First-principles data

| Compound | Case | Functional | Remark | Center-to-ligand d_min(Rh–I) [angstrom] | Maximum Rh–I distance (central atom to ligand) [angstrom] | I-Rh-I bond angle (min.) [°] | Maximum bond angle θ(I-Rh-I) [°] |
|---|---|---|---|---|---|---|---|
| gaseous RhI4⁻ | singlet, anion of: rhodium tetraiodide | ωB97X-D3(BJ) | a ground state's spin is unsure | 2.491 | 2.567 | 94 | 165 |